At the HSE level, Nb14FePt in P4/mmm shows a near-Fermi-level density of states (DOS, window half-width ≈ 0.4 eV) of 0.674 states/eV per atom.

According to HSE12s, Sr₃ScTa₂O₉ in No. 164 has a near-Fermi-level density of states (DOS, window half-width ≈ 0.4 eV) of 0.177 states/eV per atom.

According to GGA-PBEsol, a manganese-on-chromium substitution in Cr₃Si in No. 223 (1 in 24) has a near-Fermi-level density of states (DOS, window half-width ≈ 0.4 eV) of 0.711 states/eV per atom.

According to GGA-PBEsol, a gallium-on-silicon substitution (8-fold site) in V₃Ni₄Si₄ in No. 71 (1 in 12) has a near-Fermi-level density of states (DOS, window half-width ≈ 0.4 eV) of 0.859 states/eV per atom, a spin polarization P close to the Fermi level of 9.27 %, a total spin moment m_s of the cell of 5.126 Bohr magnetons and a maximum local spin moment of 0.563 Bohr magnetons.

According to DFT-LDA, a bismuth-on-arsenic substitution (site 1 of 2) in Ca₈As₅Se in No. 82 (1 in 10) has a near-Fermi-level density of states (DOS, window half-width ≈ 0.4 eV) of 0.424 states/eV per atom.

According to GGA-PBEsol, a rhodium-on-cobalt substitution (14-fold site) in RuCo₂Ni₂Al₅ in No. 8 (1 in 6) has a near-Fermi-level density of states (DOS, window half-width ≈ 0.4 eV) of 0.462 states/eV per atom, a spin polarization P close to the Fermi level of 1.32 %, a total spin moment m_s of the cell of 3.862 Bohr magnetons and a maximum local spin moment of 0.671 Bohr magnetons.

According to GGA-PBEsol, a zinc-on-indium substitution in InSn in No. 59 (6.25% Zn) has a near-Fermi-level density of states (DOS, window half-width ≈ 0.4 eV) of 0.470 states/eV per atom.

According to OFR2, the neutral aluminum vacancy in Ag₃Al in No. 123 (32-atom cell) has a near-Fermi-level density of states (DOS, window half-width ≈ 0.4 eV) of 0.289 states/eV per atom.

According to r²SCAN, a neutral tantalum-on-hafnium antisite defect in Hf₂Ta₂C₃ in No. 2 (35-atom cell) has a near-Fermi-level density of states (DOS, window half-width ≈ 0.4 eV) of 0.278 states/eV per atom.

According to GGA-PBEsol, an oxygen-on-fluorine substitution (site 2 of 3) in cryolite-type Na₃NiF₆ (1 in 24) (remark: doubtful: the moment doesn't fit the electron count, so bands are partly filled on this k-mesh) has a near-Fermi-level density of states (DOS, window half-width ≈ 0.4 eV) of 0.262 states/eV per atom, a spin polarization P close to the Fermi level of 41.76 %, a total spin moment m_s of the cell of 4.76 Bohr magnetons and a maximum local spin moment of 1.046 Bohr magnetons.

At the HSE level, a neutral Rh vacancy (site 2 of 4) in Mg3LaRh8 in Cm (36-atom cell) shows a near-Fermi-level density of states (DOS, window half-width ≈ 0.4 eV) of 0.539 states/eV per atom.

According to GGA-PBEsol, K₂CoS₂ in No. 72 (remark: not the ground state) has a near-Fermi-level density of states (DOS, window half-width ≈ 0.4 eV) of 0.589 states/eV per atom, a spin polarization P close to the Fermi level of -70.16 % and a maximum local spin moment of 2.166 Bohr magnetons.